formula & symmetry & functional & result \\
\hline
Rb3La3NpO8 & R-3m & r2SCAN+U & enthalpy of formation -3.04 eV/atom \\
triclinic C3BiH9 & P-1 & r2SCAN+rVV10 & occupation n_2p per C atom 3.6; band center ε_2p − E_VBM of occupied C states -3.77 eV; occupation n_6s per Bi atom 1.7; band center ε_6s − E_VBM of occupied Bi states -8.77 eV; occupation n_6p per Bi atom 2.6; band center ε_6p − E_VBM of occupied Bi states -1.37 eV \\